Computed values

Formula, Symmetry, Theory, Result
MnAgF3, No. 160, r²SCAN+U, largest atomic moment 4.06 μB; magnetisation 0.00 T; lead of parallel spins over the best other order -16 meV per magnetic atom
CuNaRb2F6, No. 225, r2SCAN, density 4.23 g/cm³; energy above competing phases -54 meV/atom; cohesive energy 3.77 eV/atom